DFT results

r²SCAN predicts that Ti₁₁Mo₅N₁₅ (No. 99) has a volume of 10 Å³/atom.

r²SCAN+rVV10 gives 2H-molybdenum diselenide (No. 194) a volume of 21 Å³/atom.

r²SCAN+rVV10 gives Na₂(BH₄)Cl (No. 164) a volume of 12 Å³/atom.

r²SCAN predicts that K2Hf6N3S6 (P-31m) has a volume of 19 Å³/atom.